Simulation summary

formula	symmetry	system	functional	remark	result
zinc-blende ZnS	-	Bᵢ defect, in the growth that favours it most, with chemical potentials relative to the elements of -0.04 eV for B	r2SCAN with HSE06 band edges	a lower state may be missing; not checked against measurements	defect formation energy ΔHD,q (q = +2, EF = EV) 1.53 eV; defect formation energy ΔHD,q (q = +1, EF = EV) 2.47 eV; defect formation energy ΔHD,q (q = 0, EF = EV) 4.59 eV; defect formation energy ΔHD,q (q = -1, EF = EV) 7.43 eV; ΔHf (EF = E_VBM + Eg/2) 4.16 eV
cubic ordered Ga₀.₇₅Al₀.₂₅P	#215	Na_Al defect, an ordered alloy, in the growth that favours it most, with chemical potentials relative to the elements of -0.71 eV for Na and -1.18 eV for Al	r2SCAN with HSE06 band edges	an unsure finite-size correction; not checked against measurements	defect formation energy ΔHD,q (q = +4, EF = EV) 3.26 eV
C-type Dy₂O₃	-	Fᵢ defect, with the pure elements as reservoirs	HSE06 hybrid DFT	a lower state may be missing; the guest's 4f shell is frozen; not checked against measurements	defect formation energy ΔHD,q (q = +1, EF = EV) -1.68 eV
cubic ordered In₀.₂₅Al₀.₇₅As	#215	B_Al defect, an ordered alloy, in the growth that favours it most, with chemical potentials relative to the elements of -0.24 eV for B and -1.25 eV for Al	r2SCAN with HSE06 band edges	not checked against measurements	defect formation energy ΔHD,q (q = 0, EF = EV) 1.38 eV; ΔHf (EF = E_VBM + Eg/2) 1.38 eV